DFT results

According to LDA, TaNiAl (P-6m2) (constrained to the TaNiGa lattice) has a net magnetic moment of 0.00 μB per atom.
According to LDA, Ti2PdAg (Fm-3m) has a net magnetic moment of 0.00 μB per atom.
According to WC, Fe7Ni (Im-3m) has a net magnetic moment of 2.21 μB per atom.
At the N12 level, CrHfAs2 (P-3m1) (+2% biaxial strain in the (0001) plane, other dimensions held) shows a net magnetic moment of 0.00 μB per atom.
According to optB86b-vdW, V2Cu3Pd3 (C222) (remark: not the ground state) has a net magnetic moment of 0.26 μB per atom.
According to HSE06, NbCo3S4 (P-43m) (remark: not the ground state) has a net magnetic moment of 0.75 μB per atom.
According to HISS, CrPd4Au (Pmmm) has a net magnetic moment of 0.68 μB per atom.
At the LDA level, NbMn4In (F-43m) shows a net magnetic moment of 0.36 μB per atom.